First-principles data

When Ni15PdAl4 [P4/mmm, No. 123] is calculated with r²SCAN, the average Bader volume of Ni is 12.5 Å3, the average Bader volume of Pd is 14.4 Å3 and the average Bader volume of Al is 5.0 Å3.

When CoRuAlSi [Pmmm, No. 47] is calculated with r²SCAN, the average Bader volume of Co is 13.5 Å3, the average Bader volume of Ru is 18.5 Å3, the average Bader volume of Al is 4.2 Å3 and the average Bader volume of Si is 11.0 Å3.